formula & system & functional & density of states within about 0.2 eV of the Fermi energy [states/eV per atom] \\
\hline
kotulskite (PdTe) & (10$\bar{1}$0) face, film thickness 7.2 Å & PBEsol & 0.531 \\